rVV10 run on ordered W0.5Mo0.5O3 (Pmc21) finished: unit-cell edge length a = 3.746 Å, lattice constant b = 3.875 Å, lattice parameter c = 14.19 Å, calculated density = 6.059 g/cm3, avg. NN distance r_NN = 1.791 Å, mean interlayer distance = 7.094 Å
r²SCAN run on Sn4GeSeTe4 (Cm) finished: calculated largest eigenvalue gap in the neighborhood of the Fermi level = 0.334 eV, calculated E_LUMO − E_HOMO = 0.334 eV
PBEsol run on Co3Ge2Se2 (R-3m) finished: density of states N(E) averaged over approximately E_F ± 0.4 eV = 0.675 states/eV per atom
r²SCAN run on Co2NiSi6 (I4/mmm) finished: density of states N(E) averaged over approximately E_F ± 0.2 eV = 0.226 states/eV per atom